crystal & symmetry & functional & energy of mixing from Sn3Si5 and Ge3Si5 in the Cm structure [meV/atom] \\
\hline
monoclinic ordered Sn$_{0.125}$Ge$_{0.25}$Si$_{0.625}$ & No. 8 & PBE & 17.96 \\